First-principles data

1. aqueous-phase [Al(C$_{2}$H$_{4}$NO$_{2}$)(H$_{2}$O)$_{4}$]2+, octahedral, singlet, ligand bound by 1 amine N and 1 carboxyl O; ligand, in any protonation state: glycinate: B3LYP-D4/C-PCM with no outer waters Al–O(carboxyl) bond length 1.842 Å, r(Al–N_amine) 2.006 Å, shortest Al–OH2 bond length 1.918 Å, greatest aluminum–oxygen bond length to an aqua ligand 1.934 Å